Calculated properties

compound  space group  case  method  lattice constant a [Å]  lattice constant c [Å]  density [g/cm³]  mean distance to the nearest neighbour [Å]  shortest distance from Ga to its first shell of neighbours [Å]  longest distance from Ga to its first shell of neighbours [Å]
rhombohedral ordered Ga<sub>0.5</sub>Al<sub>0.5</sub>N  R3m  (0001) plane strained biaxially by +1%  PBE  3.196  15.45  4.548  1.926  1.966  1.983